Calculated properties

| Compound | Space group | System | Method | Remark | Surface energy [J/m^2] |
|---|---|---|---|---|---|
| Bi2Te4O11 | C2/c | (101) surface | DFT-r2SCAN | - | 0.24 |
| Be₂Sn₂As₃P(301̄) | No. 5 | - | r²SCAN+rVV10 | - | 1.05 |
| Pr₄SnBi₂(213) | No. 122 | - | r²SCAN+rVV10 | - | 1.04 |
| CuGeON(011) | No. 26 | - | r²SCAN+rVV10 | may be polar | 1.16 |
| AgHgAsO4 | Fdd2 | (111) surface | DFT-r2SCAN | may be polar | 0.49 |
| TlAs | C2/m | (40-1) surface | DFT-r2SCAN | - | 0.22 |
| Sr₂MgGe₂O₇ melilite(101) | - | - | DFT-r2SCAN | - | 0.99 |
| Ca3SbBO3 | P63/mmc | (0001) surface | r²SCAN+rVV10 | may be polar | 1.28 |
| Sr₂RhHfO₆(112) | No. 14 | - | DFT-r2SCAN | - | 1.43 |
| InAlN2 | Pna21 | (100) surface | DFT-r2SCAN | - | 1.85 |
| Rb₂HgSnTe₄(100) | No. 121 | - | r²SCAN+rVV10 | - | 0.31 |
| Ta₄GaSi(100) | No. 124 | - | DFT-r2SCAN | - | 2.84 |
| Sc₄ZnAl₃(100) | No. 229 | - | DFT-r2SCAN | - | 1.64 |
| scandium monoselenide(101̄0) | No. 194 | - | DFT-r2SCAN | - | 0.81 |
| La₄O₄TeS₂(100) | No. 38 | - | DFT-r2SCAN | - | 0.75 |
| Li₂Ca₂Cu₁₅(011̄2) | No. 166 | - | DFT-r2SCAN | - | 1.29 |